Calculated properties

YIF8 (space group P21) by r²SCAN+rVV10 => magnetic moment 0.0 Bohr magnetons per atom